PBEsol predicts that BaGeO$_{3}$ (barium metagermanate) (R-3, no. 148) has a static relative permittivity of 15.3.
LDA predicts that RaAlO6I (P312) has a static relative permittivity of 9.0.
PBEsol predicts that SiCN2 (Pmn21) (+2% biaxial strain in the (001) plane) has a static relative permittivity of 8.6.
r2SCAN gives ordered Cs$_{0.5}$Li$_{0.5}$I (P4/nmm, no. 129) a static relative permittivity of 7.9.
PBEsol gives LaNa$_{2}$O$_{6}$I (R-3, no. 148) (+2% biaxial strain in the (11-20) plane) a static relative permittivity of 24.9.
r2SCAN predicts that CaC4Se4 (I41/amd) has a static relative permittivity of 10.1.
PBEsol gives MgRbN$_{3}$O$_{6}$ (R3, no. 146) a static relative permittivity of 7.1.
PBEsol predicts that PbFrF$_{3}$ (R3c, no. 161) has a static relative permittivity of 18.2.
r2SCAN gives Be$_{2}$FrBO$_{3}$F$_{2}$ (R32, no. 155) (-1% biaxial strain in the (0001) plane) a static relative permittivity of 5.0.
PBEsol gives Ga$_{4}$ZnP$_{4}$S (R3m, no. 160) a static relative permittivity of 12.0.
As measured, ZnO (P63mc) has a static permittivity of 8.84 (300 K, for longitudinal acoustic mode). r2SCAN predicts that zinc-blende ZnO (remark: doubtful: two programs disagree under PBEsol) has a static relative permittivity of 9.3.
r2SCAN gives LiC$_{2}$HO$_{2}$ (P-1, no. 2) (+1.5% uniaxial strain along [100]) a static relative permittivity of 4.4.
r2SCAN predicts that AuCaF$_{5}$ (P-1, no. 2) (-0.5% biaxial strain in the (001) plane) has a static relative permittivity of 7.2.
r2SCAN gives InLa$_{2}$S$_{4}$Cl (C2/m, no. 12) a static relative permittivity of 20.4.
SOGGA11 predicts that ZnCdTe2 (Pmn21) has a static relative permittivity of 9.3.
PBEsol gives In$_{2}$MgSeS$_{2}$Te (P1, no. 1) (on the lattice of MgGa2SeS2Te) (remark: doubtful) a static relative permittivity of 11.0.
In experiments on NaCl (phase not stated), the static permittivity is 5.9 (at 3 GHz). PBEsol predicts that NaCl (common salt) (P4$_{2}$/mnm, no. 136) has a static relative permittivity of 3.7.
PBEsol gives ordered Ga$_{2}$Te$_{1.5}$Se$_{1.5}$ (P1, no. 1) (at 4 GPa) (remark: doubtful) a static relative permittivity of 15.0.
r2SCAN gives SnHfTe4 (#82) (remark: doubtful) a static relative permittivity of 12.8.
PBEsol gives NbTaCaO$_{6}$ (Cm, no. 8) a static relative permittivity of 14.9.
PBEsol gives Ba$_{3}$Se$_{2}$Te (P-3m1, no. 164) a static relative permittivity of 13.6.
PBEsol predicts that WCaSr$_{2}$O$_{6}$ (C2/m, no. 12) has a static relative permittivity of 27.1.
r2SCAN predicts that Zn$_{2}$SnO$_{4}$ (dizinc stannate) (Imma, no. 74) (remark: doubtful) has a static relative permittivity of 14.0.
N12 predicts that Ag$_{2}$SrSe$_{2}$ (I4/mmm, no. 139) (remark: doubtful) has a static relative permittivity of 30.7.